Simulation summary

WC gives β′-TaRu (-0.75% strain applied along the [001] axis) a reflectivity at 589 nm of 52.30 %, a refractive index at 589 nm of 4.271, an extinction coefficient κ (λ = 589 nm) of 2.834, a refractive index at 193 nm of 1.243 and an extinction coefficient κ (λ = 193 nm) of 3.153.
MS-PBEl gives monoclinic TiMoTaC3 (space group C2/m) a reflectivity at 589 nm of 41.63 %, a refractive index at 589 nm of 2.619, an extinction coefficient κ (λ = 589 nm) of 2.203, a refractive index at 193 nm of 2.006 and an extinction coefficient κ (λ = 193 nm) of 2.457.
r²SCAN predicts that In3Ga2P5 (space group P4/mmm) has a reflectivity at 589 nm of 53.76 %, a refractive index at 193 nm of 0.822 and an extinction coefficient κ (λ = 193 nm) of 2.403.
r²SCAN gives tetragonal CuTa4W5 (space group P4/mmm) a reflectivity at 589 nm of 60.15 %, a refractive index at 589 nm of 2.909, an extinction coefficient κ (λ = 589 nm) of 3.731, a refractive index at 193 nm of 1.782 and an extinction coefficient κ (λ = 193 nm) of 3.090.
PBEsol predicts that cubic Cr3Ni (space group Pm-3n) (under biaxial strain of +1% in the (001) plane) has a reflectivity at 589 nm of 71.10 %, a refractive index at 589 nm of 3.330, an extinction coefficient κ (λ = 589 nm) of 5.229, a refractive index at 193 nm of 0.966 and an extinction coefficient κ (λ = 193 nm) of 2.252.
SOGGA predicts that InB3NP3 (space group Pm) (at 12 GPa) has a reflectivity at 589 nm of 49.54 %, a refractive index at 193 nm of 1.776 and an extinction coefficient κ (λ = 193 nm) of 2.523.
r²SCAN+rVV10 gives LiMnAsO (space group Pmma) a reflectivity at 589 nm of 46.87 %, a refractive index at 589 nm of 3.322, an extinction coefficient κ (λ = 589 nm) of 2.516, a refractive index at 193 nm of 1.349 and an extinction coefficient κ (λ = 193 nm) of 1.312.
LDA predicts that stannite Cu2HgSnSe4 (space group I-42m) has a reflectivity at 589 nm of 30.16 %, a refractive index at 589 nm of 2.845, an extinction coefficient κ (λ = 589 nm) of 1.228, a refractive index at 193 nm of 1.816 and an extinction coefficient κ (λ = 193 nm) of 1.983.
PBEsol gives ε-iron monosilicide (under biaxial strain of -4.5% in the (110) plane) (remark: doubtful: two programs disagree under PBEsol) a reflectivity at 589 nm of 45.73 %, a refractive index at 589 nm of 3.661, an extinction coefficient κ (λ = 589 nm) of 2.293 and a refractive index at 193 nm of 2.879.
PBEsol gives trigonal Ga3Al5N7Sb (space group P3m1) a reflectivity at 589 nm of 13.98 %, a refractive index at 589 nm of 1.419, an extinction coefficient κ (λ = 589 nm) of 0.864, a refractive index at 193 nm of 2.286 and an extinction coefficient κ (λ = 193 nm) of 1.253.
PBEsol gives tetragonal PbNiBiF (space group P4/nmm) a reflectivity at 589 nm of 49.28 %, a refractive index at 589 nm of 2.830, an extinction coefficient κ (λ = 589 nm) of 2.766, a refractive index at 193 nm of 1.010 and an extinction coefficient κ (λ = 193 nm) of 1.915.
r²SCAN predicts that Cu3S2Se (space group P-4m2) has a reflectivity at 589 nm of 84.76 %, a refractive index at 589 nm of 0.214, an extinction coefficient κ (λ = 589 nm) of 2.035, a refractive index at 193 nm of 2.371 and an extinction coefficient κ (λ = 193 nm) of 1.944.
GW (G0W0 from r²SCAN) gives Mn3MoO6 (space group R-3) (remark: doubtful: the result may have an error that comes from the set-up or the analysis) a reflectivity at 589 nm of 23.38 %, a refractive index at 589 nm of 1.656 and an extinction coefficient κ (λ = 589 nm) of 1.262.
AM05 predicts that tetragonal Cu5Al2 (space group I4/mmm) (under 2.5 GPa) has a reflectivity at 589 nm of 63.31 %, a refractive index at 589 nm of 1.390, an extinction coefficient κ (λ = 589 nm) of 3.073, a refractive index at 193 nm of 1.286 and an extinction coefficient κ (λ = 193 nm) of 1.956.
mTASK gives tetragonal ordered PbS0.4Se0.2Te0.4 (space group I4mm) a reflectivity at 589 nm of 39.75 %, a refractive index at 589 nm of 4.349, an extinction coefficient κ (λ = 589 nm) of 0.508, a refractive index at 193 nm of 0.938 and an extinction coefficient κ (λ = 193 nm) of 1.804.
PBEsol gives trigonal RbNiO6I (space group P312) (remark: doubtful: two programs disagree under PBEsol) a reflectivity at 589 nm of 22.93 %, an extinction coefficient κ (λ = 589 nm) of 0.829 and a refractive index at 193 nm of 1.329.